Calculated properties

low-density non-crystalline InGaZnO₄ (mass density 4.75 g/cm³), In atom (neighbours O at 2.03, 2.10, 2.15 and 2.23 Å; H at 1.83 Å; nearest metal Ga at 2.96 Å; 1.83 Å from the defect) at an O vacancy holding one H (charge +1; as H on metal; the missing O was bonded to 3 In; nearest metals In at 1.9 Å, In at 2.1 Å, In at 2.1 Å, Zn at 3.2 Å and Zn at 3.4 Å); LAK ΔSCF on r2SCAN geometries (remark: not checked against measurements; a learned potential made the glass; without the cell's charged background, about 0.2 eV higher per unit of positive charge); core-electron binding energy shift ΔCEBE of In 3d from the In mean in the defect-free film: -0.07 eV